Simulation summary

With hybrid DFT (HSE06), we obtain for the magnesium rhodium arsenide Mg4Rh7As6 (Im-3m, #229) (r2SCAN-relaxed structure) a ballistic conductance per unit area across the (001) plane of 0.241 ×10¹⁵ S/m², a ballistic conductance per unit area across the (110) plane of 0.251 ×10¹⁵ S/m² and a ballistic conductance per unit area across the (111) plane of 0.255 ×10¹⁵ S/m².
With ωB97M-V//ωB97X-D3(BJ), we obtain for the gas-phase EI fragmentation pathway PbI4 + e⁻ → PbI3 + I⁺ + 2e⁻ (remark: not checked against measurements) a thermodynamic threshold energy at 0 K of 11.84 eV.
Calculations on an O atom (bonded to 1 In, 1 Ga and 1 Zn; 3.36 Å from the defect) at an O vacancy holding one H (charge +1; as H on metal; the missing O was bonded to 3 Ga and 1 Zn; nearest metals Ga at 2.1 Å, Zn at 2.2 Å, Ga at 2.4 Å, Ga at 2.5 Å and Ga at 3.1 Å) in reduced-density amorphous InGaZnO4 (ρ = 5.53 g cm⁻³) with DFT (r2SCAN) (remark: not checked against measurements; a learned potential made the glass; the structure isn't a minimum in HSE06; without the cell's charged background, about 0.2 eV higher per unit of positive charge; with the core hole its sign may differ) yield an initial-state ΔBE(O 1s) vs. the O mean in the defect-free film of 0.19 eV and an O 1s BE shift (initial state only, same atom, defective minus pristine) of 0.43 eV.
Calculations on the band of the C-H stretch of CH3 bonded to N (the highest in wavenumber of 3 such; one mode per cell) at the reacting site after the step SiMe3(NMe2) → SiMe3* + NMe2* on clean alpha-Al2O3 (0001) (1.4 nm² supercell) with DFT (PBEsol) (remark: the product may have lower forms) yield an average bond length for the stretching mode of 1.105 Å.
With r²SCAN on r²SCAN+rVV10 geometries, we obtain for a C atom (bonded to H, N and 2 C; one of 2 alike) of intact adsorbed SiH3(NiPr2) on pristine NiAl(110) (adsorbed at a surface density of 1.08 × 10¹⁴ per cm²) (remark: partly dissociated, with a bond stretched by over 18%) a ground-state Bader charge of C of 0.37 e.
Calculations on the Mg_Ru defect 4.6 Å below the Ru(10-10) surface with BEEF-vdW on rescaled rev-vdW-DF2 geometries (remark: the same calculation in rev-vdW-DF2 missed its lab check on pure metals) yield a substitution energy of Mg for Ru relative to bulk Mg and bulk Ru of 0.57 eV.
With r²SCAN + Boltzmann transport with a constant mean free path, we obtain for YAu3 intermetallic (Pmmn, #59) (DFT-r2SCAN optimised structure, a0 < c0 < b0) (remark: not checked against measurements) an orbital MR (B ⊥ I, Bλ = 100 T nm, three-axis average) of 2.5 %, an orbital MR (B ⊥ I, Bλ = 1000 T nm, three-axis average) of 66 %, a longitudinal orbital magnetoresistance Δρ/ρ at Bℓ = 100 T nm, averaged over three axes of 1.0 % and a longitudinal orbital magnetoresistance Δρ/ρ at Bℓ = 1000 T nm, averaged over three axes of 15 %.
With r²SCAN+rVV10, we obtain for the reaction SiCl2(g) + CH3* → CH2(SiHCl2)* (insertion in a surface bond) at a surface C atom on otherwise H-covered 4H-SiC(000-1) (a neighbouring C bears H, 0.98 nm² cell) a QTAIM (Bader) charge of the reacting C atom at the transition state of -0.27 e, a QTAIM (Bader) charge of the reacting H atom at the transition state of -0.46 e and a QTAIM (Bader) charge of the reacting Si atom at the transition state of 2.12 e.
Calculations on the step in which adsorbed TiCl4 and adsorbed SiH3 react to give adsorbed TiCl3 and adsorbed SiH3Cl on Si-terminated C54-TiSi2(111) with optB88-vdW//rev-vdW-DF2 (remark: the same calculation in rev-vdW-DF2 missed its lab check; further bonds break past the saddle) yield a barrier height from the separately adsorbed reactants of 0.43 eV.
With r²SCAN on PBEsol geometries, we obtain for structurally amorphous Ti5Si3 (melt-quench model) (remark: a learned potential made the glass) a density of states at the Fermi level of 0.78 states/(eV atom) and an energy above the P63/mcm crystal of 0.290 eV/atom.
With hybrid DFT (HSE06), we obtain for Hg2Cd intermetallic (I4/mmm, #139) (r2SCAN-relaxed structure) (remark: the lattice has imaginary phonons at 295 K in one or more functionals) a ballistic conductance per unit area across the (001) plane of 0.708 ×10¹⁵ S/m², a ballistic conductance per unit area across the (100) plane of 0.616 ×10¹⁵ S/m², a ballistic conductance per unit area across the (110) plane of 0.621 ×10¹⁵ S/m², a ballistic conductance per unit area across the (101) plane of 0.659 ×10¹⁵ S/m² and a ballistic conductance per unit area across the (111) plane of 0.646 ×10¹⁵ S/m².
With DFT (r2SCAN), we obtain for Ru replacing Ni at the (110) twin boundary in NiSi with the MnP structure (substitutional at the most compressed Ni site, one solute per 0.68 nm²) (remark: not checked against measurements) a bulk-to-segregation-site energy difference for the solute, substitutional in bulk NiSi as reference (negative = exothermic segregation) of 0.01 eV.
Calculations on the reaction CH2CHCH2* → CH2CHCH* + H* on Al/Ir-terminated IrAl(110) with harmonic transition-state theory on rev-vdW-DF2 (remark: this method missed its lab check on barriers) yield a log10 of the rate constant of the forward reaction in s⁻¹ at 200 °C of 4.9, a log10 of the rate constant of the forward reaction in s⁻¹ at 300 °C of 6.3, a log10 of the rate constant of the forward reaction in s⁻¹ at 400 °C of 7.4 and a log₁₀(k_−1/s⁻¹), reverse step, per site with θ = 1 for each reacting adsorbate, T = 300 °C of 6.8.
With DFT (r2SCAN), we obtain for Sn on Zn's site with added H near the interface of amorphous Al2O3 on amorphous InGaZn4O7 (0.3 Å into the amorphous InGaZn4O7 from interface 1) (remark: one site in one model; its depth differs with its charge; not checked against measurements) a detachment energy of hydrogen as a free atom when the Fermi level lies at the valence band edge of amorphous InGaZn4O7 of 3.98 eV and an E_bind of H (isolated-atom reference, positive = stable against loss of the atom), EF at mid-gap of amorphous InGaZn4O7 of 3.32 eV.
With PBE0-D3(BJ), we obtain for the gas-phase reaction BiMe2(NMe2) → BiMe2 + NMe2 a d(Bi-N) to the leaving ligand in the reactant of 2.153 Å, a total Wiberg-Mayer bond order to the leaving ligand of 0.83, an inverse compliance constant of the breaking bond of 203 N/m, a Bader charge of the leaving ligand in the reactant of -0.49 e and a bond snapping energy (electronic, unrelaxed fragments) of 194 kJ/mol.
Calculations on a freestanding (010)-oriented HfO2 thin film 6 cation layers thick, cut from the ferroelectric orthorhombic Pca2_1 phase (polar c axis, coverage of 2 H2O per 26 Å² on each face) with one-shot HSE06 on r²SCAN+rVV10 orbitals and geometries (remark: not checked against measurements; sensitive to the arrangement of H; the k-mesh can miss a band edge) yield an IP (average of both sides) of 8.11 eV, an electron affinity χ (two-surface average) of 1.73 eV and a calculated VBM–CBM gap (counting any surface states) of 6.38 eV.
With DFT (r2SCAN), we obtain for the 11 non-hydroxyl O atoms (those within 4 Å of the defect) at interstitial H (charge -1; as a hydroxyl; nearest metals Zn at 2.4 Å, Zn at 2.4 Å, In at 2.6 Å, Zn at 2.7 Å and Zn at 2.7 Å) in amorphous In-Ga-Zn-O (In:Ga:Zn = 1:3:6) (remark: not checked against measurements; a learned potential made the glass; metals trap two of the electrons, and in HSE06 such forms are almost never as stable as charge +1; without the cell's charged background, about 0.2 eV higher per unit of positive charge) a site-averaged initial-state O 1s CLBE shift relative to the same sites without the defect of -0.14 eV.
Calculations on the breaking of the Si-O bond in a cluster model of SiO2, SiF3-OSi(OSiH3)3, on reaction with OH⁻ in the aqueous phase (3 extra explicit H2O, [etchant] = 1 M, associative pathway) with LC-ωPBE-D3(BJ)/SMD//B3LYP-D4 (remark: this method missed its lab check) yield a free energy of activation ΔG_act (25 °C, max. rise from reactants or any prior minimum) of 66.6 kJ/mol and a per-bond log10 TST rate (rate in s⁻¹) for 1 M etchant at T = 25 °C of 1.1.
Calculations on the elementary step Mo(CH2CHCHCH2)2(CH2CHCCH2)* + * → Mo(CH2CHCHCH2)2* + CH2CHCCH2* on Mo(110) with optB88-vdW//rev-vdW-DF2 (remark: the same calculation in rev-vdW-DF2 missed its lab check; only an estimate, as no saddle converged; further bonds break past the saddle) yield a forward activation barrier from the adsorbed reactant of 0.45 eV.
Calculations on the band of the O-H stretch of weakly hydrogen-bonded OH bonded to Si (the lower in wavenumber of 2 such; one mode per cell) at the reacting site before the step O-MoCl4* + H2O → O-MoCl3(OH)* + HCl (earlier: MoCl5 binds at O-H and loses Cl as HCl) on α-cristobalite SiO2(101) surface with 4.9 single silanol groups per nm² (1.6 nm² supercell) with r²SCAN+rVV10 (remark: not checked against measurements) yield an infrared intensity I⊥ (per cell, field perpendicular to the surface plane) of 120 km/mol.
With r²SCAN+rVV10, we obtain for 3L-WSe2 with AbA/BaB/AbA stacking order (stacking written from the bottom layer up, anion sites capitalized) (remark: not checked against measurements) a layer 2 character of the conduction-band minimum (bottom layer = 1) of 49 % and a layer 3 character of the conduction-band minimum (bottom layer = 1) of 25 %.
With PBEsol ΔSCF on r²SCAN+rVV10 geometries, we obtain for a Si atom (in F3Si; bonded to 3 F, and to N of the surface) of reacted SiF4 (split into F3Si (on Al and N) and F (on Al)) on bare AlN(10-10) (coverage 1.08 per nm²) (remark: its lab check passed, but had no case like this; other products may be lower) a Si 2p3/2 BE (vs. E_vac of the adsorbate-free surface, one-point calibration to experiment) of 108.80 eV.
Calculations on the gas-phase dissociative ionization e⁻ + CdCl2 → CdCl⁺ + Cl + 2 e⁻ with CCSD(T)//ωB97X-D3(BJ) (remark: not checked against measurements) yield a thermodynamic threshold energy at 0 K of 12.52 eV.
Calculations on Ni-terminated δ-Ni2Si(100) with P substituted for one Ni atom 0.7 Å below the surface (indexed with b < a < c) with BEEF-vdW on rescaled rev-vdW-DF2 geometries (remark: the same calculation in rev-vdW-DF2 missed its lab check on pure metals; the clean slab may be magnetic) yield an energy to replace one nickel atom with phosphorus, referred to gaseous PH3 less 3/2 H2 and to ferromagnetic solid nickel of 0.12 eV.
With r²SCAN-D4//ωB97X-D3(BJ), we obtain for the gas-phase dissociative electron attachment e⁻ + HfCp(OMe) → HfCp + OCH3⁻ (remark: not checked against measurements) a thermodynamic threshold energy at 0 K of 3.77 eV.
Calculations on cleavage of the Ge–O bond by the oxygen atom of NH2OH in a Ge(OH)3-OGe(OH)3 cluster representing GeO2 in water (3 extra explicit H2O, [etchant] = 1 M, associative pathway) with r²SCAN-D4/SMD//B3LYP-D4 (remark: this method missed its lab check; the change with temperature is unreliable) yield a per-bond log10 TST rate (rate in s⁻¹) for 1 M etchant at T = 80 °C of 4.7.
Calculations on the reaction RhO(EtCp)* → RhO* + (EtCp)* on Rh(111) with rev-vdW-DF2 (remark: DFT didn't follow the whole path) yield a rhodium-carbon distance in the activated complex (bond being broken) of 2.92 Å, a modulus of the imaginary harmonic frequency of the transition structure on a rigid slab of 36 1/cm, a net charge on the adsorbate at the saddle point (Bader partitioning) of -0.74 e and a ZPE correction to Ea,fwd of -0.11 eV.
With r²SCAN + T-matrix and Boltzmann transport, we obtain for a Sb_Ga center in alpha-Ga2O3 (direction-averaged, at a neutral defect density of 1e20 cm^-3) (remark: this method missed its lab check) a lattice thermal conductivity κL at room temperature in the mass-only approximation for defect scattering of 15.6 W/mK and a phonon thermal conductivity at room temperature with defect-induced force-constant changes but no mass difference of 14.8 W/mK.
With ωB97M-V//ωB97X-D3(BJ), we obtain for the gas-phase H-loss channel [CH2FCl]⁺ → [CHFCl]⁺ + H (remark: not checked against measurements) an E_diss at 0 K of 1.03 eV.
With HSE06 ΔSCF on r²SCAN geometries, we obtain for a C_As center in CuAu-I ordered In0.5Ga0.5As (In and Ga in alternate (001) planes (the real alloy is mostly random), charge -1, atom: Ga with 1 C at 2.03 Å and 3 As at 2.54 to 2.57 Å, 2.0 Å from the defect) (remark: such values missed their lab check, which had only other elements; one k-point can split like atoms by about 0.3 eV) a change in gallium 2p binding energy from its perfect-crystal value of -0.36 eV.
Calculations on a Cr_i center in Si (q = +1, 2S = 5, no scattering by free electrons or holes) with r²SCAN + T-matrix and Boltzmann transport (remark: this method missed its lab check on dopants that give free carriers; leaves out scattering by the defect's spin or reorientation) yield a lattice thermal conductivity at room temperature for a defect concentration of 1 × 10¹⁷ cm⁻³ of 164 W/mK, a lattice thermal conductivity at room temperature for a defect concentration of 1 × 10¹⁸ cm⁻³ of 161 W/mK, a kL (300 K, defect conc. 1e19 cm⁻³) of 141 W/mK, a phononic thermal conductivity at room temperature with 1 × 10²⁰ defects per cubic centimeter of 86.8 W/mK and a lattice thermal conductivity at room temperature for a defect concentration of 1 × 10²¹ cm⁻³ of 35.7 W/mK.
Calculations on MoCl5 adsorbed on a full inhibitor layer of bis(dimethylamino)dimethylsilane (bound by SiMe2(NMe2)2 + H* → SiC4H12N* + C2H7N; 1.4 per nm²) on Cu2O(100) surface bearing 5.6 bridging OH groups per nm², representing the native oxide of copper (1.43 nm² surface unit cell) with r²SCAN+rVV10 (remark: not checked against measurements) yield a molecular adsorption energy (negative if bound) of -2.51 eV.